DFT results

Q: What does DFT (r2SCAN) give for MoRh₂Ba₃O₉ (No. 194)?
A: The modulus of rigidity is 62.5 GPa, the Young's modulus of elasticity is 164 GPa, the Poisson ratio is 0.31, the mass per unit volume is 7.03 g cm⁻³, the bulk modulus is 144 GPa and the A^U is 0.12.

Q: What does r2SCAN shifted to the HSE06 gap give for Bi₂LaO₄F (No. 123)?
A: The ordinary-ray index of refraction at a wavelength of 589 nm is 2.27 and the nc(589 nm) is 2.30.

Q: What does DFT (r2SCAN) give for FeNi14Al (Amm2)?
A: The V/N is 10.7 A^3/atom.

Q: What does r2SCAN+rVV10 give for GaLaBa₂Te₅ (No. 36)?
A: The calculated E_gap is 0.65 eV.

Task: estimate the DFT (r2SCAN) result for Sn₄Y₁₀C₃ (No. 139).
Answer: Y–C nearest-neighbor distance 2.43 Å and Y–Sn nearest-neighbor distance 3.17 Å

Task: estimate the DFT (r2SCAN) result for AgNiCa (No. 74).
Answer: optical reflectivity R at 450 nm 61 %, optical reflectivity R at 550 nm 60 %, optical reflectivity R at 633 nm 57 % and optical reflectivity R at 650 nm 57 %

Q: What does r2SCAN+rVV10 shifted to the HSE06 gap give for C₁₄H₁₅ClN₂OPd (No. 2)?
A: The refractive index at 589 nm for light polarized at 45° to b is 1.66, the refractive index n for 589 nm light polarised at 36° to the c axis is 1.97 and the refractive index at 589 nm in a direction 46° from the a axis is 2.06.

Q: What does DFT (r2SCAN) give for Al₃NiCa (No. 62)?
A: The lightness (L*) is 77, the CIELAB a* is 2, the b* is -2 and the chroma (C*ab) is 3.